Calculated properties

r2SCAN+rVV10 predicts that C12H16Cl4N2O6Pt in No. 2 has a conduction-band effective mass of 2.70 m₀.
DFT-r2SCAN gives Pu2Ti2O5S2 in No. 139 a DOS(EF) of 0.074 per eV per atom.